- orthorhombic MgZn4Al (Immm, orthorhombic): r2SCAN meta-GGA cell volume per atom 16.1 Å3/atom